Relaxed structures from a DFT study of the etch step NF3(g) → 3 F (each on 1 Mo) + N (on 5 Mo) (NF3 breaking its N-F bond) on bare β-Mo2N(001)

They can include metastable forms and reference structures, such as a clean host or a free molecule. Learned potentials proposed many of the starting structures, and made any amorphous part.

A slab (F3Mo64N33, net moment 0.3 μB), relaxed in r2SCAN+rVV10 with the first 48 atoms held:
100
Lattice="12.0144 0 0 0 12.0144 0 0 0 25" pbc="T T F"
Mo 3.004 0 6
Mo 9.011 0 6
Mo 0 3.004 6
Mo 6.007 3.004 6
Mo 3.004 6.007 6
Mo 9.011 6.007 6
Mo 0 9.011 6
Mo 6.007 9.011 6
N 4.505 1.502 6.11
N 10.513 1.502 6.11
N 1.502 4.505 6.11
N 7.509 4.505 6.11
N 4.505 7.509 6.11
N 10.513 7.509 6.11
N 1.502 10.513 6.11
N 7.509 10.513 6.11
Mo 0 0 6.221
Mo 6.007 0 6.221
Mo 3.004 3.004 6.221
Mo 9.011 3.004 6.221
Mo 0 6.007 6.221
Mo 6.007 6.007 6.221
Mo 3.004 9.011 6.221
Mo 9.011 9.011 6.221
Mo 1.502 1.502 7.975
Mo 7.509 1.502 7.975
Mo 4.505 4.505 7.975
Mo 10.513 4.505 7.975
Mo 1.502 7.509 7.975
Mo 7.509 7.509 7.975
Mo 4.505 10.513 7.975
Mo 10.513 10.513 7.975
N 3.004 0 8.085
N 9.011 0 8.085
N 0 3.004 8.085
N 6.007 3.004 8.085
N 3.004 6.007 8.085
N 9.011 6.007 8.085
N 0 9.011 8.085
N 6.007 9.011 8.085
Mo 4.505 1.502 8.196
Mo 10.513 1.502 8.196
Mo 1.502 4.505 8.196
Mo 7.509 4.505 8.196
Mo 4.505 7.509 8.196
Mo 10.513 7.509 8.196
Mo 1.502 10.513 8.196
Mo 7.509 10.513 8.196
Mo 11.991 0.013 10.135
N 7.499 1.486 10.067
N 1.434 1.566 10.053
Mo 9.004 3.003 10.146
N 4.508 4.491 10.067
N 10.494 4.528 10.059
N 1.503 7.507 10.065
N 7.508 7.506 10.072
N 4.456 10.547 10.121
N 10.514 10.508 10.057
Mo 2.946 0.051 10.241
Mo 2.999 3.016 10.166
Mo 0 6.026 10.173
Mo 6.012 5.994 10.166
Mo 2.998 9.032 10.171
Mo 9.026 9.001 10.169
Mo 5.97 12.01 10.199
Mo 9.045 0.029 10.308
Mo 6.007 2.991 10.315
Mo 11.961 3.013 10.308
Mo 2.972 5.967 10.3
Mo 9 6.005 10.305
Mo 0.009 9.009 10.312
Mo 6.025 9.002 10.272
Mo 1.647 1.364 12.029
Mo 1.475 4.494 11.969
Mo 7.481 4.511 11.952
Mo 10.49 4.514 12.043
Mo 4.523 7.503 11.966
Mo 10.513 7.513 11.956
Mo 7.525 10.49 11.967
Mo 10.53 10.485 12.047
Mo 4.507 1.498 12.144
Mo 7.535 1.509 12.054
Mo 10.539 1.53 12.065
Mo 4.496 4.532 12.056
Mo 1.517 7.464 12.057
Mo 7.488 7.537 12.06
Mo 4.702 10.372 12.129
Mo 1.519 10.496 12.135
N 2.966 3.072 12.319
N 8.973 3.058 12.315
N 3.038 8.907 12.303
N 3.151 11.868 12.305
N 6.131 12.001 12.348
N 11.98 12.011 12.262
N 6.016 6.009 12.365
N 11.987 6.004 12.372
N 9.026 8.997 12.364
F 10.632 1.617 13.981
F 4.64 1.623 14.06
F 1.394 10.341 14.051

A slab (F3Mo64N33), relaxed in r2SCAN+rVV10 with the first 48 atoms held:
100
Lattice="12.0144 0 0 0 12.0144 0 0 0 25" pbc="T T F"
Mo 3.004 0 6
Mo 9.011 0 6
Mo 0 3.004 6
Mo 6.007 3.004 6
Mo 3.004 6.007 6
Mo 9.011 6.007 6
Mo 0 9.011 6
Mo 6.007 9.011 6
N 4.505 1.502 6.11
N 10.513 1.502 6.11
N 1.502 4.505 6.11
N 7.509 4.505 6.11
N 4.505 7.509 6.11
N 10.513 7.509 6.11
N 1.502 10.513 6.11
N 7.509 10.513 6.11
Mo 0 0 6.221
Mo 6.007 0 6.221
Mo 3.004 3.004 6.221
Mo 9.011 3.004 6.221
Mo 0 6.007 6.221
Mo 6.007 6.007 6.221
Mo 3.004 9.011 6.221
Mo 9.011 9.011 6.221
Mo 1.502 1.502 7.975
Mo 7.509 1.502 7.975
Mo 4.505 4.505 7.975
Mo 10.513 4.505 7.975
Mo 1.502 7.509 7.975
Mo 7.509 7.509 7.975
Mo 4.505 10.513 7.975
Mo 10.513 10.513 7.975
N 3.004 0 8.085
N 9.011 0 8.085
N 0 3.004 8.085
N 6.007 3.004 8.085
N 3.004 6.007 8.085
N 9.011 6.007 8.085
N 0 9.011 8.085
N 6.007 9.011 8.085
Mo 4.505 1.502 8.196
Mo 10.513 1.502 8.196
Mo 1.502 4.505 8.196
Mo 7.509 4.505 8.196
Mo 4.505 7.509 8.196
Mo 10.513 7.509 8.196
Mo 1.502 10.513 8.196
Mo 7.509 10.513 8.196
Mo 3.004 8.998 10.027
N 4.5 10.507 10.049
N 1.499 1.505 10.07
N 7.524 1.481 10.068
N 4.553 4.446 10.057
N 10.519 4.524 10.085
N 1.537 7.492 10.091
N 7.5 7.516 10.069
N 10.514 10.51 10.072
Mo 12.011 0.01 10.173
Mo 3.003 2.979 10.178
Mo 9.017 3.005 10.167
Mo 0.043 6.04 10.234
Mo 3.053 5.96 10.247
Mo 6.025 5.997 10.158
Mo 9.002 9.021 10.179
Mo 5.983 11.993 10.18
Mo 3.043 0.021 10.316
Mo 6.028 2.983 10.292
Mo 12.004 3.006 10.297
Mo 8.974 5.982 10.297
Mo 0.014 9.016 10.29
Mo 5.986 9.027 10.32
Mo 9.004 11.998 10.302
Mo 1.497 10.52 11.927
Mo 7.532 1.518 12.046
Mo 10.528 1.492 11.956
Mo 4.531 1.559 11.973
Mo 7.505 4.485 11.966
Mo 4.41 4.657 12.032
Mo 10.472 7.499 11.963
Mo 7.527 10.519 11.955
Mo 1.472 1.535 12.06
Mo 1.491 4.516 12.061
Mo 10.491 4.465 12.068
Mo 4.475 7.532 12.091
Mo 7.497 7.515 12.055
N 2.979 9.085 12.093
Mo 10.521 10.489 12.058
Mo 4.533 10.628 12.159
N 6.067 0.053 12.345
N 3.018 2.986 12.344
N 6.081 5.973 12.318
N 2.791 6.169 12.264
Mo 1.239 7.603 12.261
N 11.999 0.007 12.36
N 9.019 2.976 12.381
N 11.872 5.962 12.405
N 8.995 9.014 12.374
F 4.571 7.659 13.992
F 4.319 10.673 14.042
F 1.158 7.9 14.13
